Computed values

Calculations on the (010) facet of MoInO4 (Cmmm) (6.8 Å slab) with GAM yield a maximum spin magnetic moment on a single atom of 0.989 Bohr magnetons.
Calculations on the (11-20) facet of SrNi2F6 (P-31m) (5.2 Å slab) with r2SCAN+rVV10 yield a maximum spin magnetic moment on a single atom of 1.709 Bohr magnetons.
With DD-PBE0, we obtain for an As-on-O substitution (3-fold site) in M-yttrium tantalate (1/16 substitution) (remark: doubtful: differences from other cells or methods may come from unequal k-meshes, smearings or other settings) a maximum spin magnetic moment on a single atom of 0.316 Bohr magnetons.
Calculations on Si substituting for As in Cs2Sr2PAs (P4mm) (25% Si) with r²SCAN (remark: doubtful: differences from other cells or methods may come from unequal k-meshes, smearings or other settings) yield a maximum spin magnetic moment on a single atom of 0.476 Bohr magnetons.
Calculations on Rb2CrF5 (P4/mmm) with r2SCAN+rVV10 yield a maximum spin magnetic moment on a single atom of 2.517 Bohr magnetons.
Calculations on the (100) facet of YRuO3 (Pnma) (5.8 Å slab) with r²SCAN yield a maximum spin magnetic moment on a single atom of 0.635 Bohr magnetons.
With rVV10+U, we obtain for Mg3MnO4 (Cmmm) a maximum spin magnetic moment on a single atom of 4.619 Bohr magnetons.
With SOGGA, we obtain for a Te-on-Br substitution in K3F2Br (Immm) (1/5 substitution) (remark: doubtful: differences from other cells or methods may come from unequal k-meshes, smearings or other settings) a maximum spin magnetic moment on a single atom of 0.412 Bohr magnetons.
With r2SCAN+rVV10, we obtain for TlMnAlF6 (P312) a maximum spin magnetic moment on a single atom of 4.426 Bohr magnetons.
With r²SCAN, we obtain for neutral antisite Na on the Sn sublattice in Na10SrSn12 (I-43m) (supercell of 46 atoms) (remark: doubtful: the result may have an error that comes from the set-up or the analysis) a maximum spin magnetic moment on a single atom of 0.108 Bohr magnetons.
With LDA, we obtain for Cu2CrGaO4 (C2/m) a maximum spin magnetic moment on a single atom of 2.924 Bohr magnetons.
Experiment gives CoSO4 (Pnma) an ordered moment of 3.84 μB (β, for Co, 4.2 K, neutron diffraction). Calculations on CoSO4 (Pnma) with r²SCAN (remark: not the ground state) yield a maximum spin magnetic moment on a single atom of 2.647 Bohr magnetons.
Calculations on KFeMo2O8 (P-3m1) with HSE12 yield a maximum spin magnetic moment on a single atom of 4.271 Bohr magnetons.
With HSE03, we obtain for an isolated sheet of MnTeMoO6 (P2_12_12) (layer count 1) (remark: not the ground state) a maximum spin magnetic moment on a single atom of 4.389 Bohr magnetons.
Calculations on the (010) surface of MnCu2Zn6 (C2/m) (7.6 Å film) with HSE (remark: not the ground state) yield a maximum spin magnetic moment on a single atom of 4.239 Bohr magnetons.
With r²SCAN, we obtain for the (110) facet of Tl2RuCl2Br4 (C2/m) (22.6 Å slab) a maximum spin magnetic moment on a single atom of 1.417 Bohr magnetons.